PdAu (space group P4/nmm), (100) surface, 4.3 Å film by DFT (LDA) (remark: doubtful: it includes the strain energy of another functional's geometry) → surface energy γ 2.00 J/m²
(110) AgNaO surface (space group I4/mmm), 19.9 Å film by MACE-MPA-0+D3(BJ) (machine-learned potential) → surface energy γ 0.56 J/m²
(100) Co2GeSi surface (space group C2/m), 17.3 Å film by DFT (PBE) → surface energy γ 1.71 J/m²
(110) AlAgPtCo surface (space group F-43m), 8.6 Å film by DFT (PBEsol) → surface energy γ 1.50 J/m²
(10-10) w-BN surface, 13.2 Å film by RPBE (remark: doubtful: it includes the strain energy of another functional's geometry) → surface energy γ 2.04 J/m²
(10-10) Sc2YN3 surface (space group P-3m1), 11.2 Å film by DFT (LDA) → surface energy γ 3.34 J/m²
(101) AlTh2 surface (space group I4/mcm), 13.5 Å film by DFT (PBEsol) → surface energy γ 1.41 J/m²
(100) ThCr2Si2-type Fe2BaAs2 surface, 4.0 Å film by DFT (PBE) (remark: doubtful) → surface energy γ 1.06 J/m²
(001) In2AuSb2 surface (space group P2/c), 11.4 Å film by DFT (r2SCAN) (remark: doubtful: it includes the strain energy of another functional's geometry) → surface energy γ 0.27 J/m²
(010) VTaH surface (space group Cm), 4.8 Å film by DFT (PBEsol) → surface energy γ 2.86 J/m²
(11-20) Al2PAs surface (space group R3m), 5.9 Å film by PBEsol+D3(BJ) (remark: doubtful: it includes the strain energy of another functional's geometry) → surface energy γ 1.20 J/m²
(10-10) SnMg2S3 surface (space group P-3m1), 13.1 Å film by optB86b-vdW (remark: doubtful: it includes the strain energy of another functional's geometry) → surface energy γ 0.92 J/m²
(110) CaCl2 surface (space group Fm-3m), 4.7 Å film by MACE-MPA-0 (machine-learned potential) → surface energy γ 0.15 J/m²
(11-20) InZnScO4 surface (space group R3m), 8.5 Å film by MACE-MPA-0 (machine-learned potential) → surface energy γ 1.00 J/m²
(11-20) ZnSiN2 surface (space group R-3m), 8.5 Å film by DFT (PBEsol) → surface energy γ 2.07 J/m²
(11-20) Hg2ZnS2Se surface (space group P3m1), 6.2 Å film by DFT (PBE) → surface energy γ 0.18 J/m²
(010) m-HfO2 surface, 5.2 Å film by MACE-MPA-0 (machine-learned potential) → surface energy γ 2.36 J/m²
CoNiSi4 (space group R-3m), (11-20) surface, 7.5 Å film by PET-OMat-S (machine-learned potential) → surface energy γ 1.46 J/m²
(111) AuCo3 surface (space group Pm-3m), 6.3 Å film by DFT (PBE) (remark: doubtful: it includes the strain energy of another functional's geometry) → surface energy γ 1.79 J/m²
(010) monoclinic KO3Cl surface, 8.4 Å film by SevenNet-l3i5 (machine-learned potential) → surface energy γ 0.19 J/m²
(10-10) LiNa3I4 surface (space group R-3m), 6.5 Å film by DFT (r2SCAN) (remark: doubtful: it includes the strain energy of another functional's geometry) → surface energy γ 0.26 J/m²
(010) B33 NiZr surface, 20.0 Å film by DFT (PBE) → surface energy γ 1.57 J/m²
(010) orthorhombic Mo2C surface, 6.1 Å film by DFT (PBE) → surface energy γ 2.99 J/m²
(010) Al2GaScN4 surface (space group Cm), 8.1 Å film by DFT (PBE) → surface energy γ 1.55 J/m²